{"formula": "erbium arsenide (100) contact on antimony selenide (100)", "xc": "r²SCAN+rVV10 with HSE06 band edges", "remark": "this method failed a lab check: a barrier's change between two metals on one substrate; 4f levels left out", "electron barrier [eV]": 0.179, "hole barrier [eV]": 1.16}
{"formula": "film of zirconium diboride (10-11) on trigonal lanthanum oxide (01-11)", "xc": "r²SCAN+rVV10", "shortest distance across [Å]": 1.50, "interface dipole [eV]": 1.72}
{"formula": "film of cesium auride (110) on barium orthovanadate (01-15)", "xc": "r²SCAN+rVV10 with HSE06 band edges", "valence offset (film less substrate) [eV]": 3.19, "conduction offset (film less substrate) [eV]": -1.08}
{"formula": "C2/m Gd3BiO3(20-1) on Fd-3m Si(111), fit 3", "xc": "r²SCAN+rVV10 with HSE06 band edges", "remark": "4f levels left out", "valence offset (film less substrate) [eV]": 0.495, "conduction offset (film less substrate) [eV]": 0.000473}